DFT results

formula	space group	case	method	remark	result
a-SiO₂ with 4.1 F atoms/nm²	-	etch step (*O)SiF3 + *Si-F → *O-*Si + SiF4(g) (SiF4 leaving, with a neighbour's F; once the site has reacted with 2 HF), at the Si that starts bonded to F at 1.56, F at 1.57, F at 1.57 and O at 1.60 Å, whose 1.60 Å bond breaks, 1.45 nm² cell	HSE06-D3(BJ)//r²SCAN+rVV10	not checked against measurements; one patch of a glass that a learned potential made; one site of one small amorphous model; the surface is metastable, as it has a lower form	reaction energy (to the adsorbed products, before desorption) 2.18 eV
Ir-Al compound IrAl	Pm-3m	W diffusion by exchange with a vacancy, on Al's site, paired with a vacancy of Al	DFT (r2SCAN)	not checked against measurements; the ideal crystal is unstable in this method; activation energies built on it missed their lab check	migration barrier (in all three dimensions) 3.72 eV; top of the highest hop in which the guest moves (above the lowest guest-vacancy pair) 3.72 eV
F diffusion along the Σ3 (112)[1-10] symmetric tilt grain boundary in bcc Mo	-	-	DFT (PBEsol)	the same calculation in r2SCAN missed its lab check	energy of the substitutional F above the most stable state of F there 0.12 eV; energy of the interstitial F above the most stable state of F there 0.00 eV
Al-Ti compound Al₃Ti	I4/mmm	free-standing (112) nanofilm (thickness 2.28 nm), D022 structure, 10 atomic layers	RPBE on rescaled r²SCAN geometries	functionals differ widely on its moments	density of states at the Fermi level 0.551 states/(eV atom)